DFT results

Crystal, Case, Theory, Remark, Result
aqueous etch step in which HF₂⁻ breaks the Si-O bond of the Ga-silicate cluster Si(OH)₃-OGa(OH)₂(H₂O), "3 further explicit waters, etchant at 1 mol/L, associative path", PBE0-D3(BJ)/SMD//B3LYP-D4, "this method missed its lab check; the metal has fewer neighbors than in many solids, so may react far more easily than its film; the metal may hold too few waters; forms with a further bridge, which can be much lower, were left out", "free energy of activation ΔG_act (25 °C, max. rise from reactants or any prior minimum) 48.2 kJ mol⁻¹; log10(k_Eyring/s⁻¹) per bond at 25 °C with 1 mol/L etchant 4.4"
wet-etch step in which HF in water breaks the Ge-H bond of GeF₃-H, "3 further explicit waters, etchant at 1 mol/L, an alternative to the lowest path found, associative path", ωB97M-V/C-PCM//B3LYP-D4, "this method missed its lab check; rough, as a constrained structure stands in for a saddle; ωB97M-V's barriers for Ge and SiGe are far above those from measured etch rates", "free energy of activation ΔG_act (25 °C, max. rise from reactants or any prior minimum) 88.3 kJ mol⁻¹"